{"formula": "HfTaTi₂O₈", "sg": "Pmmm", "case": "+1% biaxial strain in the (001) plane", "xc": "CHGNet 0.3.0 (machine-learned potential)", "strain-induced change in total energy [meV per atom]": 3.262, "average of the two in-plane principal stresses (tension taken as positive) [GPa]": 4.333}
{"formula": "3C-silicon carbide", "case": "+2.4% uniaxial strain along [001], other dimensions held", "xc": "PBEsol", "remark": "doubtful", "direction-averaged hole mass mh (harmonic mean) [m_0]": 0.495, "experiment": "unstrained SiC (3C, F-43m): hole mass 0.45 m_e"}